DFT results

ordered Ba₁.₅Sr₀.₅MgSi₂O₇ in Cm
functional: SevenNet-0 (machine-learned potential)
formation energy referenced to the P4̄21m phases of Ba₂MgSi₂O₇ and Sr₂MgSi₂O₇: 1.441 meV/atom